Simulation summary

formula; system; functional; remark; segregation energy at the most stable site, relative to an interstitial site in bulk MoSi2 (negative = favourable) [eV]
F_i at the (211) twin in C11b MoSi2; one solute per 0.85 nm² of boundary area; RPBE; not checked against measurements; -2.98